Simulation summary

a-InGaZnO4 model prepared by cooling at 270 K/ps, In atom (neighbours O at 2.08, 2.15, 2.18 and 2.38 Å; nearest metal Ga at 2.99 Å; 1.13 Å from the defect) with the most spin in its sphere at an O vacancy (charge +1; the missing O was bonded to 2 In and 1 Ga; nearest metals In at 1.1 Å, In at 2.4 Å, Ga at 2.9 Å, Ga at 3.3 Å and Zn at 3.7 Å) / r2SCAN meta-GGA (remark: a learned potential made the glass; the structure isn't a minimum in HSE06; this form is never the stable one in HSE06) / s-orbital spin population in the atom's PAW sphere: 0.101 electrons / p-orbital spin population in the atom's PAW sphere: 0.055 electrons / d spin density integrated over the atom's PAW sphere: 0.007 electrons
bare Ru(0001), Cu atom (in C5H7CuO2; bonded to O, and to 3 Ru of the surface) of the adsorbed product of the step Cu(acac)2 → Cu(acac)* + acac*, coverage 0.99 per nm² / r²SCAN+rVV10 (remark: the product may have lower forms) / Cu–O bond length: 1.90 angstrom / smallest r(Cu–Ru) to a substrate atom: 2.44 angstrom / d_max(Cu–Ru) to the surface: 2.58 angstrom / perpendicular height above the outermost heavy atom of the adsorbate-free substrate: 2.0 angstrom
dissociative ionization of gas-phase CF3Br by electron impact to give CF2Br⁺ + F + 2e⁻ / B2GP-PLYP-D3(BJ)//ωB97X-D3(BJ) (remark: this method's mean absolute error is over its lab check's limit) / thermochemical threshold E_th(0 K): 13.44 eV
first intermediate in the aqueous oxidation of the Si-P bond of SiH2(OH)-PH2 (a cluster model of phosphorus-doped silicon) by H2O2, 3 further explicit waters, etchant at 1 mol/L, multistep oxidation; at this point: adduct / B3LYP-D4/C-PCM / length of the Si–P bond to the leaving group: 2.305 angstrom
the gas-phase dissociation Si(OMe)3(OEt)⁺ → Si(OMe)3⁺ + OEt / ωB97M-V//ωB97X-D3(BJ) (remark: not checked against measurements; a structure keeps a stray imaginary mode) / fragmentation energy at 0 K: 1.83 eV
scandium trialuminide [#221], H atoms dispersed at random in the lattice interstices, 2.9 per 100 host sites, initial site from a DFT search / DFT (PBEsol) (remark: the interstitials may not be on their most stable site) / mass per unit volume: 3.08 g cm⁻³ / volume change relative to the perfect crystal with the same number of lattice sites (uncertainty at least 0.5 percentage points): 0.1 %
AlN:Sc (41.7 cat%), layered hexagonal structure with the layers fixed flat, in-plane cell vectors of the wurtzite phase's (0001) plane scaled by +3% biaxial strain, one special quasi-random Al28Sc20N48 cell / HSE06 on r²SCAN+rVV10 geometries (remark: not checked against measurements) / film energy relative to the wurtzite-type film: 30.0 meV per formula unit
adsorbed AlHI2 on Mo(110) / detailed balance with unit sticking on optB88-vdW//rev-vdW-DF2 (remark: the same calculation in rev-vdW-DF2 missed its lab check on binding energies; a bond is so stretched that an adsorbate may be little more than its pieces; some starts fell apart, so it may be short-lived) / log10 of the desorption rate constant in s⁻¹ at 200 °C: -25.1 / log10 of the desorption rate constant in s⁻¹ at 300 °C: -17.7 / log10 of the desorption rate constant in s⁻¹ at 400 °C: -12.6
amorphous SiO2 with 4.1 OH per nm², etch step (*O)2Si(OH)2 + H2O(g) → (*O)Si(OH)3 + *OH (H2O breaking the Si-O back bond, with a neighbouring group of the surface as the proton's relay; once the site has reacted with 1 H2O), at the Si that starts bonded to O at 1.61, O at 1.63, O at 1.63 and O at 1.63 Å, whose 1.63 Å bond breaks, 1.45 nm² cell / transition-state theory on HSE06-D3(BJ)//r²SCAN+rVV10 (remark: r2SCAN+rVV10 missed its lab check on barriers; one patch of a glass that a learned potential made; one site of one small amorphous model; the surface is metastable, as it has a lower form) / decadic logarithm of the barrier-crossing frequency per vacant site in s⁻¹ from the gas at 1 Torr and 250 °C: -10.8 / decadic logarithm of the barrier-crossing frequency per vacant site in s⁻¹ from the gas at 1 Torr and 600 °C: -6.0 / log10 k (k in s⁻¹, reaction from the adsorbed state, 25 °C): -19.8 / log10 k (k in s⁻¹, reaction from the adsorbed state, 250 °C): -6.4 / log10 k (k in s⁻¹, reaction from the adsorbed state, 600 °C): 0.6
amorphous In-Zn-O with In:Zn = 1:1, In atom (bonded to 6 O; 2.68 Å from the defect) at interstitial H (charge -1; as a hydroxyl; nearest metals Zn at 2.2 Å, Zn at 2.4 Å, In at 2.6 Å, In at 2.6 Å and In at 2.7 Å) / r2SCAN meta-GGA (remark: not checked against measurements; a learned potential made the glass; metals trap two of the electrons, and in HSE06 such forms are almost never as stable as charge +1; includes a lasting rearrangement of the glass; without the cell's charged background, about 0.2 eV higher per unit of positive charge; with the core hole its sign may differ) / In 1s BE shift (initial state only) vs. mean In BE of the defect-free film: 0.18 eV / defect-induced initial-state shift in the In 1s binding energy of the same atom: 0.13 eV
As• defect bonded to one each of Al, Ga and In near the Al2O3/In0.5Ga0.5As(001) (As-terminated) interface, 1.1 Å into the In0.5Ga0.5As from interface 1, the upper As-terminated (001) face of In0.5Ga0.5As against Al2O3, total charge 0, reaction: among the atoms of As• + HF, a step that breaks F-H and forms As-H / r²SCAN+rVV10 (remark: one path at one site in one model; a more direct path may be much lower; not checked against measurements) / activation barrier in the forward direction: 0.05 eV / reverse reaction barrier: 0.74 eV
cubic yttrium oxide, (F_O + N_O) complex, global-minimum configuration found for each charge state / HSE06 hybrid DFT (remark: the pair may not be bound; not checked against measurements) / transition level ε(+3/+1) measured from the VBM: 1.51 eV
dissociative ionization of gas-phase CFClI2 by electron impact to give CClI2⁺ + F + 2e⁻ / r²SCAN-D4//ωB97X-D3(BJ) / thermochemical threshold E_th(0 K): 11.79 eV
gas-phase dissociation Se(SiMe3)2 → Se(SiMe3) + SiMe3 / ωB97M-V//ωB97X-D3(BJ) (remark: not checked against measurements) / bond cleavage energy at 0 K: 3.59 eV
Ge(100)-(2×1), with one OH and one H on each dimer, and every OH on the same side of the row, band of the bend of OH bonded to Ge (the lower in wavenumber of 2 such; one mode per cell) at the reacting site after the step O-H* + Hf(NEtMe)4 → O-Hf(NEtMe)3* + HNEtMe, 1.3 nm² cell / rev-vdW-DF2 (remark: not checked against measurements; the product may have lower forms) / infrared intensity per cell for polarization perpendicular to the surface: 13 km/mol
monoclinic HfO2 [P21/c], Fe on Hf's site, charge 0, spin 2, about C1 symmetry, nucleus: O with 1 Fe at 2.02 Å and 2 Hf at 2.06 to 2.12 Å, 2.02 Å from the atom with the most spin / r²SCAN on HSE06 geometries (remark: the ground state is unsure) / nuclear quadrupole coupling constant of ¹⁷O: -2.52 MHz / N↑ − N↓ in the atom's Voronoi cell: 0.182 electrons
interstitial H near the interface of Hf0.5Zr0.5O2/SiO2 on Si(001), 4.8 Å into the amorphous Hf0.5Zr0.5O2 from interface 2, the first interface of SiO2 with Hf0.5Zr0.5O2, bonded to 1 O at charge +1, bonded to 1 Hf + 2 Zr at charge -1, Fermi level at the VBM of Si, against H2 molecules / HSE06 hybrid DFT (remark: one site in one model; not checked against measurements) / formation energy (q = +1): 0.24 eV / formation energy (q = -1): 0.74 eV
AlMe2(OiPr) adsorbed on TiN(111), with a full layer of NH in the places of the next N, coverage 1.08 × 10¹⁴ cm⁻², molecular state / r²SCAN+rVV10 (remark: an idealized termination) / surface preparation energy (distortion to the adsorption geometry): 0.92 eV / deformation energy of the adsorbate: 1.02 eV / interaction energy between the distorted adsorbate and distorted surface: -3.31 eV / nonlocal correlation contribution to the adsorption energy (dispersion): -0.59 eV
dissociative ionization of gas-phase CHClBrI by electron impact to give CClBrI⁺ + H + 2e⁻ / CCSD(T)//ωB97X-D3(BJ) / thermochemical threshold E_th(0 K): 11.67 eV
Y/Nb co-doped tetragonal ZrO2 (P42/nmc) with 12.5% Y and 12.5% Nb on the cation sites, fully relaxed Zr24Y4Nb4O64 supercell, one special quasi-random structure / HSE06 hybrid DFT (remark: the same calculation in r2SCAN+rVV10 missed its lab check) / mean static relative permittivity at constant strain: 36.2 / smallest principal static relative permittivity, strain-clamped: 22.8 / ε_2^S (static, ε_1^S ≤ ε_2^S ≤ ε_3^S, principal values): 42.3 / largest principal static relative permittivity ε^S: 43.5
dissociative electron attachment to gas-phase VS producing V⁻ and S / ωB97M-V//ωB97X-D3(BJ) (remark: not checked against measurements) / thermochemical threshold E_th(0 K): 3.65 eV
reaction Ru(acac)2(CO)2(g) + 3/2 SiH3Cl(g) → RuSi(s) + 4/5 CH2CCCCH2(g) + 1/2 SiHCl3(g) + 2 CH3CHO(g) + 4 CO(g) + 17/5 H2(g), acac: acetylacetonate / rev-vdW-DF2 (remark: this method missed its lab check, putting depositions too far uphill) / ZPE-uncorrected reaction energy (electronic energies only): 7.55 eV / reaction free energy ΔG(T = 200 °C, p_i = 1 bar for each gas): 0.79 eV / reaction free energy ΔG(T = 300 °C, p_i = 1 bar for each gas): -0.42 eV / reaction free energy ΔG(T = 400 °C, p_i = 1 bar for each gas): -1.63 eV
gaseous MoO(Me-amd)⁻, triplet, anion of: (N,N'-dimethylacetamidinato)oxomolybdenum / PBE0-D3(BJ)//ωB97X-D3(BJ) (remark: a ground state's spin is unsure) / E_elec(S = 2) − E_elec(S = 1): 0.12 eV
amorphous phase of In-Ga-Zn-O with 1:1:2 cation stoichiometry, O atom (bonded to 4 Zn at 1.89 to 2.40 Å), sample 2, generated by quenching, no defect introduced / r²SCAN with semicore states (remark: such values missed their lab check; a learned potential made the glass) / nuclear quadrupole coupling constant C_Q of ¹⁷O: 1.05 MHz